## SnHgNa2Se4 in I-42m, No. 121
r2SCAN+rVV10 results
formation energy per atom: -0.70 eV atom⁻¹

## CoNiO4 in P2/m, No. 10
r2SCAN+U results
formation energy per atom: -0.76 eV atom⁻¹